Computed values

PET-OMat-S (machine-learned potential) run on Cd2HgZnTe4 (Cm) finished: formation energy = -0.29 eV atom⁻¹
PBE run on ScAlO3 (C2/m), -1.6% (001) biaxial strain finished: elastic strain energy = 6.162 meV atom⁻¹, average in-plane stress (σxx + σyy)/2 (tensile > 0) = -5.462 GPa
PBE run on Sr2IrO4 (I4/mmm), cell parameters taken from Sr2HfO4 finished: average nearest-neighbor distance = 2.185 angstrom, ⟨d⟩ from the Ir site to its 6 NNs = 2.064 angstrom
revPBE+D3 run on In2GaSb3 (I-4m2) finished: elastic stiffness c44 = 29.72 GPa, Poisson's ratio (Hill) = 0.285, calculated Vickers hardness (empirical relation) = 3.444 GPa, longitudinal sound velocity vl (polycrystalline) = 3.737 km/s, S-wave velocity of the polycrystalline material = 2.049 km/s, Debye temperature (elastic) = 210.2 K
PBEsol run on cinnabar-type HgSe (P3121), +1.5% biaxial strain in the (10-10) plane finished: cell length c = 9.835 angstrom, ρ = 9.000 g/cm³, average nearest-neighbor distance = 2.547 angstrom, distance from mercury to the closest atom in its first coordination shell = 2.545 angstrom, distance from Hg to its farthest first-shell neighbor = 2.556 angstrom; vs observed: unstrained HgSe (tiemannite, F-43m): density 8.26 g/cm³ (given as specific gravity of mineral)
PET-OMAD-S+D3(BJ) (machine-learned potential) run on Ga3AlO6 (Cm), at a pressure of 10 GPa finished: volume = 9.5 Å^3/atom
HSE06@PBE run on Mg2CdZnO4 (Pm), +0.8% (001) biaxial strain finished: calculated band-gap energy = 2.66 eV
PBE run on Cu2GeO2 (C2/c) finished: average electron effective mass = 0.53 m_e